First-principles data

When PrNdSb in No. 139 is calculated with r²SCAN, the width of the hyperbolic range of photon energy is 0.00 eV, the chroma C* is 3, the lightness L* is 70.5, the redness a* is -3, the yellowness b* is 0.0 and the least plasma energy over polarisations is 2.02 eV. When InSnSb in Pnma is calculated with r2SCAN+rVV10, the width of the hyperbolic range of photon energy is 0.00 eV, the chroma C* is 0.0, the lightness L* is 92.1, the redness a* is 0.00, the yellowness b* is 0.0 and the least plasma energy over polarisations is 5.66 eV.